| Formula | Space group | System | Functional | Remark | Result | expt. |
|---|---|---|---|---|---|---|
| Pt3PdSi2 | C222 | - | r2SCAN | - | formation energy per atom -0.74 eV/atom | - |
| HfGe | Cmcm | - | HSE06 | doubtful: it includes the strain energy of another functional's geometry | formation energy per atom -0.70 eV/atom | - |
| InAl2NP2 | Imm2 | - | PBEsol | - | Hill shear modulus 48.96 GPa; VRH Young's modulus 126.2 GPa; νH 0.289; empirically estimated Vickers hardness 7.392 GPa; longitudinal wave velocity of the polycrystalline aggregate 6.659 km/s | - |
| tetragonal K2AlH5 | P4/mmm | - | r2SCAN+D3(BJ) | - | lowest zone-centre optic mode frequency (negative when imaginary) 106.2 cm⁻¹; average high-frequency dielectric constant 2.792; zero-frequency electronic refractive index (directional average) 1.671; birefringence Δn (ne − no) 0.094 | - |
| hexagonal BaPdO3 | P63mc | +1.2% strain applied along the [11-20] axis | PBEsol | - | lowest zone-centre optic mode frequency (negative when imaginary) 80.97 cm⁻¹; average high-frequency dielectric constant 5.673; zero-frequency electronic refractive index (directional average) 2.382 | - |
| monoclinic Ba2YTaO6 | C2/m | - | PBEsol | - | lowest zone-centre optic mode frequency (negative when imaginary) 30.22 cm⁻¹; average high-frequency dielectric constant 4.700; zero-frequency electronic refractive index (directional average) 2.168 | - |
| monoclinic Cs2KCo3Se6 | C2/m | +2.4% equibiaxial strain in (100), other strain components zero | GW (G₀W₀@PBEsol) | - | computed bandgap energy 0.90 eV | - |
| cubic Au3In | Pm-3m | - | r2SCAN | - | lowest zone-centre optic mode frequency (negative when imaginary) 43.99 cm⁻¹; electron-phonon mass enhancement parameter λ 0.923; electron mean free path at 300 K 5.122 nm | - |
| rhombohedral NaBa2AgBr6 | R3 | - | PBEsol | - | static k value 7.6 | - |
| tetragonal RhSn2 | I4/mcm | - | RPA@r2SCAN | doubtful: it includes the strain energy of another functional's geometry | formation energy per atom -0.45 eV/atom | - |
| rhombohedral CaLa2Cu | R-3m | - | PET-OMat-S (machine-learned potential) | - | mean atomic volume 33.4 A^3/atom | - |
| rhombohedral Cd5S4Se | R3m | at p = 8 GPa | B3LYP | - | lowest zone-centre optic mode frequency (negative when imaginary) 21.35 cm⁻¹ | - |
| tetragonal BaIr2As2 | I4/mmm | - | r2SCAN | - | lowest zone-centre optic mode frequency (negative when imaginary) 76.15 cm⁻¹ | - |
| trigonal Ba2LaS3 | P-3m1 | constrained to the Ca2LaS3 lattice | HSE06 | - | lowest zone-centre optic mode frequency (negative when imaginary) 109.4 cm⁻¹ | - |
| argutite (GeO2) | - | +3.6% [001]/[100] shear strain | LDA | - | computed bandgap energy 1.73 eV | unstrained GeO2 (rutile, P42/mnm): band gap = 4.6 eV |
| tetragonal WMoRu2 | P4/mmm | - | HSE03 | - | computed bandgap energy 0.00 eV | - |